Computed values

With r2SCAN, we obtain for triclinic Rb2USi4O12 (P-1) a specific heat at constant volume at 298 K of 0.453 kJ/(kg K). Calculations on monoclinic NdY3S6 (P21/m) with r2SCAN yield a specific heat at constant volume at 298 K of 0.381 kJ/(kg K).